VTiO4 in Cm, monoclinic by hybrid DFT (HSE06) → calculated energy gap 2.50 eV